{"compound": "wurtzite GaN", "system": "nitrogen-on-gallium antisite (N(Ga)), charge -2, spin 1, about C1 symmetry, nucleus: Ga with 4 N at 1.91 to 1.93 Å, 1.91 Å from the atom with the most spin", "method": "DD-PBE0 on HSE06 geometries", "remark": "the state is in doubt; the ground state is unsure; the isotropic part lacks core polarization", "isotropic hyperfine parameter a(⁶⁹Ga) [MHz]": 186, "b(⁶⁹Ga) (axial hf term, A∥ = a + 2b) [MHz]": 16.3}
{"compound": "zinc blende GaP", "space_group": "F-43m, No. 216", "system": "gallium-on-phosphorus antisite (Ga(P)), charge +1, spin 3/2, about Td symmetry, nucleus: Ga with 3 P at 2.34 Å and 1 Ga at 2.54 Å, 2.54 Å from the atom with the most spin, mean of 4 alike", "method": "DD-PBE0 on HSE06 geometries", "remark": "the ground state is unsure; the isotropic part lacks core polarization", "isotropic hyperfine parameter a(⁶⁹Ga) [MHz]": 64.8, "b(⁶⁹Ga) (axial hf term, A∥ = a + 2b) [MHz]": 22.1}
{"compound": "β-Ga2O3", "space_group": "C2/m", "system": "Mg on Ga's site next to S on O's site, charge 0, spin 1/2, on the O site with 3 Ga at a mean 1.91 Å and the Ga site with 6 O at a mean 2.00 Å, about C1 symmetry, nucleus: Ga with 4 O at 1.82 to 1.88 Å, 2.89 Å from the atom with the most spin", "method": "HSE06", "remark": "this charge is never the stable one; the isotropic part lacks core polarization", "isotropic hyperfine parameter a(⁶⁹Ga) [MHz]": -36.7, "b(⁶⁹Ga) (axial hf term, A∥ = a + 2b) [MHz]": -0.93}
{"compound": "zinc-blende GaAs", "space_group": "F-43m", "system": "Ta on Ga's site, charge 0, spin 1, about Td symmetry, nucleus: Ga with 4 As at 2.45 to 2.46 Å, 4.04 Å from the atom with the most spin, mean of 12 alike", "method": "r²SCAN on HSE06 geometries", "remark": "the isotropic part lacks core polarization; in a test radical the isotropic part was over 25% off the all-electron value", "isotropic hyperfine parameter a(⁶⁹Ga) [MHz]": 83.5, "b(⁶⁹Ga) (axial hf term, A∥ = a + 2b) [MHz]": 2.63}
{"compound": "ordered Hf0.5Zr0.5O2", "space_group": "Pc, No. 7", "system": "substitutional gallium impurity at the hafnium site adjacent to a substitutional aluminum impurity at the hafnium site (Ga(Hf)–Al(Hf)), polar orthorhombic phase, Hf and Zr in alternate (001) planes, charge -1, spin 1/2, about C1 symmetry, nucleus: Ga with 4 O at 1.90 to 1.96 Å, part of the defect, 2.76 Å from the atom with the most spin", "method": "HSE06", "remark": "this charge is never the stable one; the isotropic part lacks core polarization", "isotropic hyperfine parameter a(⁶⁹Ga) [MHz]": -14.5, "b(⁶⁹Ga) (axial hf term, A∥ = a + 2b) [MHz]": 0.47}